DFT results

DFT (r2SCAN) run on Ta₃Mn₄Al (No. 123) finished: colour CIELAB (L*) = 79, colour CIELAB (a*) = 1, colour CIELAB (b*) = 2, colour CIELAB (C*) = 2
DFT (r2SCAN) run on Pt₂MnIn (No. 139) finished: colour CIELAB (L*) = 77, colour CIELAB (a*) = 2, colour CIELAB (b*) = 3, colour CIELAB (C*) = 4